Computed values

Vacancy-mediated migration of silver in titanium disilicide (TiSi2) (No. 70) (substituting for Ti, as a complex with a vacant Ti site, axes ordered a < b < c) was studied in optB86b-vdW on r2SCAN geometries (remark: not checked against measurements), where its solute–vacancy binding enthalpy at 0 K (positive when the pair is bound) equals 0.41 eV.

N on O's site in theta-Al2O3 (C2/m) (in its lowest form at each charge) was studied in DD-r2SCAN (remark: the supercell may bias an open shell's anisotropy; not checked against measurements), where its rate of change of formation energy with (001) in-plane biaxial tensile strain at charge 0 equals -87 meV/% and its strain derivative of the defect formation energy under uniaxial tension along [100], charge state 0 equals -28 meV/%.

Within hybrid DFT (HSE06), migration of the aluminum interstitial in 4H-silicon carbide (No. 186) (path: the lowest for long-range travel within one plane, charge +1) (remark: not checked against measurements) is found to have a diffusion barrier of 1.29 eV.

Random substitution of nitrogen by carbon in hafnium nitride (HfN) (No. 225) (12.0 defects per 100 lattice sites, i.e. 24% of the N sublattice) was studied in r2SCAN on PBEsol geometries, where its density of states at the Fermi level equals 0.25 states/(eV atom).

Within PBE0-D3(BJ)//ωB97X-D3(BJ), gaseous ZrCpF (name: (cyclopentadienyl)fluorozirconium) (remark: the singlet is spin-contaminated, so the true gap is probably about twice this) is found to have an Eel(S = 0) − Eel(S = 1) of 0.15 eV.

the H⁻ + GeFCl2⁺ ion-pair channel of gas-phase GeHFCl2 under electron impact was studied in ωB97M-V//ωB97X-D3(BJ) (remark: not checked against measurements), where its thermochemical onset at 0 K equals 11.49 eV.

Within DFT (r2SCAN), an O atom (neighbours Zn at 1.98 Å (which has 4 O), In at 2.11 Å (6 O), In at 2.13 Å (4 O), Zn at 2.26 Å (5 O); 2.56 Å from the defect) at an O vacancy (charge +1; the missing O was bonded to 4 In; nearest metals In at 1.9 Å, In at 2.0 Å, In at 2.5 Å, Zn at 2.9 Å and In at 3.0 Å) in amorphous In-Zn oxide (In:Zn = 1:2) (remark: a learned potential made the glass; it may ionize in a larger cell; this form is never the stable one in HSE06) is found to have a s-projected atomic spin population (PAW sphere) of 0.007 electrons and an atomic p spin population (PAW sphere) of 0.057 electrons.

Within HSE06 on r2SCAN geometries, an O atom (bonded to 2 In and 2 Zn at 2.04 to 2.21 Å) in amorphous 2:1:1 indium-gallium-zinc oxide (defect-free quenched configuration #6) (remark: such values missed their lab check; a learned potential made the glass; the sign means little, as η is near 1) is found to have a NQCC C_Q for ¹⁷O of -1.40 MHz.